Calculated properties

We ran LAK on r2SCAN geometries on an In atom (bonded to 6 O; to 5 O without the defect; 3.87 Å from the defect) at an O vacancy (charge 0; the missing O was bonded to 3 In and 1 Ga; nearest metals In at 1.9 Å, In at 2.2 Å, In at 2.5 Å, Ga at 3.1 Å and Ga at 3.5 Å) in In-Ga-O in the amorphous phase (In:Ga at. ratio 3:1) (remark: such values missed their lab check, which had only other elements; a learned potential made the glass; it may ionize in a larger cell; includes a lasting rearrangement of the glass; the sign means little, as η is near 1) and found that its nuclear quadrupole interaction constant C_Q(¹¹⁵In) is 218 MHz.